Simulation summary

| Crystal | Space group | Theory | Result |
|---|---|---|---|
| Rb2Ca2AsP | #99 | r2SCAN+rVV10 | conduction-band density-of-states effective mass 0.28 m0; effective density of states at the conduction band edge at 300 K 3.8e+18 per cm³; CB1–CB2 separation 0.60 eV; hole effective mass 2.8 m0; density of states effective mass of holes 3.6 m0; hole effective density of states (Nv) at 300 K 1.7e+20 per cm³ |
| Mn2O3F | #38 | r2SCAN+U | conduction-band density-of-states effective mass 3.0 m0; effective density of states at the conduction band edge at 300 K 1.3e+20 per cm³; spacing of the two lowest conduction bands in the spin channel of the CBM 0.51 eV; hole effective mass 1.2 m0; density of states effective mass of holes 1.2 m0; hole effective density of states (Nv) at 300 K 3.4e+19 per cm³ |
| PbSn2I6 | #166 | r2SCAN+rVV10 | conduction-band density-of-states effective mass 0.53 m0; effective density of states at the conduction band edge at 300 K 9.7e+18 per cm³; CB1–CB2 separation 0.09 eV; hole effective mass 2.6 m0; density of states effective mass of holes 2.0 m0; hole effective density of states (Nv) at 300 K 7.3e+19 per cm³ |
| RbBBr3 | #58 | r2SCAN+rVV10 | conduction-band density-of-states effective mass 1.1 m0; effective density of states at the conduction band edge at 300 K 2.8e+19 per cm³; CB1–CB2 separation 0.00 eV; hole effective mass 3.0 m0; density of states effective mass of holes 4.6 m0; hole effective density of states (Nv) at 300 K 2.5e+20 per cm³ |
| NASICON-type RbZr2(AsO4)3 | - | r²SCAN | conduction-band density-of-states effective mass 14 m0; effective density of states at the conduction band edge at 300 K 1.3e+21 per cm³; CB1–CB2 separation 0.00 eV; hole effective mass 3.1 m0; density of states effective mass of holes 3.0 m0; hole effective density of states (Nv) at 300 K 1.3e+20 per cm³ |
| RbAsP2O8 | #147 | r²SCAN | conduction-band density-of-states effective mass 1.3 m0; effective density of states at the conduction band edge at 300 K 3.7e+19 per cm³; CB1–CB2 separation 3.13 eV; hole effective mass 3.5 m0; density of states effective mass of holes 5.4 m0; hole effective density of states (Nv) at 300 K 3.1e+20 per cm³ |
| Ba2YbCmO6 | #225 | r²SCAN | conduction-band density-of-states effective mass 6.9 m0; effective density of states at the conduction band edge at 300 K 4.6e+20 per cm³; spacing of the two lowest conduction bands in the spin channel of the CBM 0.00 eV; E_CBM(opposite spin) − E_CBM 2.44 eV; hole effective mass 1.7 m0; density of states effective mass of holes 3.8 m0 |
| Tl2TiI4Br2 | #12 | r2SCAN+rVV10 | conduction-band density-of-states effective mass 1.9 m0; effective density of states at the conduction band edge at 300 K 6.4e+19 per cm³; CB1–CB2 separation 0.13 eV; hole effective mass 0.91 m0; density of states effective mass of holes 1.9 m0; hole effective density of states (Nv) at 300 K 6.7e+19 per cm³ |
| C15H9BrN2O3S | #2 | r2SCAN+rVV10 | conduction-band density-of-states effective mass 6.4 m0; effective density of states at the conduction band edge at 300 K 4.1e+20 per cm³; CB1–CB2 separation 0.05 eV; hole effective mass 7.1 m0; density of states effective mass of holes 6.3 m0; hole effective density of states (Nv) at 300 K 3.9e+20 per cm³ |
| CsMgTiF6 | #74 | r2SCAN+U | conduction-band density-of-states effective mass 9.5 m0; effective density of states at the conduction band edge at 300 K 7.4e+20 per cm³; spacing of the two lowest conduction bands in the spin channel of the CBM 0.09 eV; E_CBM(opposite spin) − E_CBM 0.63 eV; hole effective mass 37 m0; density of states effective mass of holes 21 m0 |
| Ag2BiGaS4 | #31 | r²SCAN | conduction-band density-of-states effective mass 0.89 m0; effective density of states at the conduction band edge at 300 K 2.1e+19 per cm³; CB1–CB2 separation 0.04 eV; hole effective mass 1.0 m0; density of states effective mass of holes 1.6 m0; hole effective density of states (Nv) at 300 K 5e+19 per cm³ |
| C9H14AgN3O5 | P-1 | r2SCAN+rVV10 | conduction-band density-of-states effective mass 15 m0; effective density of states at the conduction band edge at 300 K 1.4e+21 per cm³; CB1–CB2 separation 0.08 eV; hole effective mass 2.5 m0; density of states effective mass of holes 3.8 m0; hole effective density of states (Nv) at 300 K 1.9e+20 per cm³ |
| CsK2PdF5 | #127 | r²SCAN | conduction-band density-of-states effective mass 28 m0; effective density of states at the conduction band edge at 300 K 3.8e+21 per cm³; CB1–CB2 separation 0.00 eV; hole effective mass 50 m0; density of states effective mass of holes 42 m0; hole effective density of states (Nv) at 300 K 6.7e+21 per cm³ |
| SiICl2 | C2/m | r2SCAN+rVV10 | conduction-band density-of-states effective mass 2.8 m0; effective density of states at the conduction band edge at 300 K 1.2e+20 per cm³; CB1–CB2 separation 0.41 eV; hole effective mass 1.5 m0; density of states effective mass of holes 4.2 m0; hole effective density of states (Nv) at 300 K 2.2e+20 per cm³ |
| Na2LiCuTe2 | Ibam | r²SCAN | conduction-band density-of-states effective mass 0.20 m0; effective density of states at the conduction band edge at 300 K 2.2e+18 per cm³; CB1–CB2 separation 0.43 eV; hole effective mass 0.86 m0; density of states effective mass of holes 1.1 m0; hole effective density of states (Nv) at 300 K 2.8e+19 per cm³ |
| Co2Sn3Se3 | #148 | r²SCAN | conduction-band density-of-states effective mass 2.6 m0; effective density of states at the conduction band edge at 300 K 1e+20 per cm³; CB1–CB2 separation 0.00 eV; hole effective mass 0.25 m0; density of states effective mass of holes 0.22 m0; hole effective density of states (Nv) at 300 K 2.7e+18 per cm³ |